Computed values

Calculations on gaseous RuH(CO)3⁻ (singlet, anion of: tricarbonylhydridoruthenium) with ωB97X-D3(BJ) yield a widest C–Ru–H angle of 176 deg.